## MgAgSb (magnesium silver antimonide) (P63mc)
PBEsol results
remark: without LO-TO splitting
highest Γ-point phonon frequency: 199 cm-1

## BeCdZn2S4 (Amm2)
r²SCAN results
E_form: -0.9 eV/atom

## MgLa2Ag (Fm-3m)
PET-OMat-S (machine-learned potential) results
isotropic shear modulus μ (Hill approximation): 12.38 GPa
aggregate Young's modulus Y (VRH): 33.58 GPa
second-order elastic constant C11: 45.29 GPa
second-order elastic constant C12: 35.94 GPa
second-order elastic constant C44: 23.17 GPa
ν_VRH: 0.357

## VS2 (vanadium(IV) sulfide) (R3m), ε_[1-100] = -2.4%, uniaxial
r²SCAN+rVV10 results
V/N: 17 A^3/atom

## CuPtSb (F-43m)
rSCAN results
V/N: 19 A^3/atom

## Zn3CdHg2Se4Te2 (Cm)
r²SCAN results
ρ_calc: 6.376 g/cm^3
average nearest-neighbor distance: 2.568 Å
cell parameter a: 22.40 Å
lattice constant b: 4.260 Å
c-axis length: 7.403 Å
conventional-cell β: 109.2 deg

## RbTaSI4 (C2), using the RbTaSBr4 cell parameters
vdW-DF3-opt2 results
computed band gap E_g: 0.7 eV

## CdZn3Sn2O8 (R-3m)
PBEsol results
V/N: 12 A^3/atom

## PtNiSe4 (C2/m)
r²SCAN+D3(BJ) results
ρ_calc: 8.155 g/cm^3
average nearest-neighbor distance: 2.417 Å
cell parameter a: 11.85 Å
lattice constant b: 3.656 Å
c-axis length: 6.305 Å
conventional-cell β: 121.8 deg

## LiNaNb2S6 (Pmm2)
vdW-DF3-opt2 results
V/N: 24 A^3/atom

## VSi2 (vanadium disilicide) (Fddd), using the TiSi2 cell parameters
PBEsol results
average nearest-neighbor distance: 2.519 Å
average distance from the V site to its 10 nearest neighbors: 2.659 Å

## Cd3Y6Al2In (Immm)
LDA results
density of states within about 0.4 eV of the Fermi energy: 0.707 states/eV per atom

## CoNiP (P-62m), using the RhNiP cell parameters
PBEsol results
average nearest-neighbor distance: 2.238 Å
average distance from the Co site to its 11 nearest neighbors: 2.586 Å

## Cu4SnSiS6 (Cm), -3.6% biaxial strain in the (001) plane, other dimensions held
PBEsol results
E_strain: 30.27 meV atom⁻¹
mean biaxial stress (tension positive): -7.941 GPa

## Al2SSe2 (I41md)
r²SCAN+D4 results
reciprocal of the direction-averaged inverse hole effective mass: 0.557 m_0

## Mg2Pb2Se3Te (Cm)
PET-OMAD-S (machine-learned potential) results
isotropic shear modulus μ (Hill approximation): 25.50 GPa
aggregate Young's modulus Y (VRH): 64.62 GPa
ν_VRH: 0.267
longitudinal acoustic velocity (polycrystalline average): 3.460 km/s
polycrystalline transverse sound velocity: 1.950 km/s
Debye characteristic temperature from elastic data: 219.1 K

## Cu2HgSnTe4 (I-42m)
PET-OMAD-S (machine-learned potential) results
E_form: -0.1 eV/atom

## ScTiPt2 (P4/mmm)
PBEsol results
remark: doubtful: the cell is unstable against strain in DFT
second-order elastic constant C11: 93.05 GPa
second-order elastic constant C12: 168.5 GPa
second-order elastic constant C13: 176.5 GPa
second-order elastic constant C33: 218.2 GPa
second-order elastic constant C44: 49.94 GPa

## ReVB2 (Amm2)
SOGGA11 results
V/N: 10 A^3/atom

## Ba3NbSn2O9 (P-3m1)
r²SCAN results
ρ_calc: 6.714 g/cm^3
average nearest-neighbor distance: 2.219 Å
cell parameter a: 5.905 Å
c-axis length: 7.260 Å
average distance from the Nb site to its 6 nearest neighbors: 2.004 Å

## VFe2 (Immm)
r²SCAN+SOC results
remark: doubtful
net magnetization: 1.1 μB per atom

## MgLu2HfO6 (R-3)
HSE06 results
V/N: 13 A^3/atom

## Ni2AuIn (P4/mmm)
vdW-DF3-opt2 results
V/N: 14 A^3/atom

## NiSi (nickel monosilicide) (Pmmn), strained +1.5% in shear between [010] and [100]
PET-MAD-S 1.6 (machine-learned potential) results
E_strain: 0.783 meV atom⁻¹
shear stress: 1.495 GPa

## MgCdGe4 (P2/m)
r²SCAN+SOC results
V/N: 22 A^3/atom

## Ag2AuSbTe4 (I-42m)
r²SCAN+SOC results
density of states within about 0.2 eV of the Fermi energy: 0.254 states/eV per atom

## NaC2N2Br (C2/m)
PBEsol results
ρ_calc: 2.344 g/cm^3
average nearest-neighbor distance: 1.543 Å
cell parameter a: 6.480 Å
lattice constant b: 3.955 Å
c-axis length: 8.572 Å
average distance from the Na site to its 6 nearest neighbors: 2.562 Å

## A15 Ta3Au (Pm-3n)
PET-OMAD-S (machine-learned potential) results
isotropic shear modulus μ (Hill approximation): 67.88 GPa
aggregate Young's modulus Y (VRH): 182.5 GPa
second-order elastic constant C11: 357.2 GPa
second-order elastic constant C12: 113.6 GPa
second-order elastic constant C44: 44.92 GPa
ν_VRH: 0.344

## LaYCu2Se4 (P-3m1)
PBEsol results
average high-frequency dielectric constant: 6.206
isotropically averaged refractive index n(λ → ∞): 2.491

## Ca2PF (Pmmn), biaxially strained by +2% in the (001) plane
r²SCAN results
softest optical mode frequency at q = 0 (negative if unstable): 91.94 cm-1

## CsK2BiF6 (R3)
evGW@r²SCAN results
computed minimum direct energy gap: 8.773 eV

## SrTiO3 (strontium titanium trioxide) (R-3)
r²SCAN results
computed minimum direct energy gap: 4.115 eV
lab value: SrTiO3 (cubic perovskite): smallest direct gap 3.75 eV (298 K, Gamma-Gamma)